Computed values

crystal; symmetry; functional; remark; magnetic moment [Bohr magnetons per atom]
triclinic BiIMn3O24Se7; #1; HSE06; the magnetic order is undecided; 0.00